Simulation summary

crystal & space group & system & functional & Bader charge of Sr (mean over 2 atoms 3.1 Å from the defect's centre) [e] & Bader charge of Ti (one atom 3.4 Å from the defect's centre) [e] & Bader charge of Sr (mean over 4 atoms 3.5 Å from the defect's centre) [e] & Bader charge of Ti (one atom 3.8 Å from the defect's centre) [e] & Bader charge of Ti (mean over 3 atoms 3.9 Å from the defect's centre) [e] & Bader charge of Ti (one atom 4.4 Å from the defect's centre) [e] \\
\hline
tetragonal SrTiO3 & I4/mcm & vacancy of Ti next to interstitial H, charge -3 & r2SCAN meta-GGA & 1.62 & 2.28 & 1.62 & 2.25 & 2.24 & 2.24 \\